First-principles data

HSE06+D3(BJ)//r2SCAN+rVV10 run on Pt/GaN(10-10) (single adatom, bare surface), adsorbed without reacting with the surface (remark: the same calculation in r2SCAN+rVV10 missed its lab check) finished: binding energy against the free atom (positive if bound) = 3.81 eV